First-principles data

Ge2SiN4 (space group I-42d, #122), neutral germanium-on-silicon antisite, relative to the pure elements, supercell of 28 atoms | rSCAN (remark: doubtful: it includes the strain energy of another functional's geometry) | E_form 2.6 eV
hexagonal Na3Sb | PBEsol | ΔEf -0.4 eV per atom [experiment: formation enthalpy = -219.5 kJ/mol (298 K)]
GaS (space group P-6m2) | LDA | computed direct gap Eg,dir 1.500 eV [experiment: GaS (P63/mmc): smallest direct gap = 2.8 eV (298 K, approximate one-photon absorption edge)]
SnBiSbTe4 (space group R-3m, #166) | optB86b-vdW | harmonic mean of the directional hole effective masses 0.163 m0